DFT results

Formula & Space group & Method & Remark & ScRh–ScAu mixing energy (Pm$\bar{3}$m endmembers as reference) [meV atom⁻¹] \\
\hline
Sc$_3$Rh$_2$Au & P$\bar{3}$m1 & LDA & doubtful: it includes the strain energy of another functional's geometry & 54.32 \\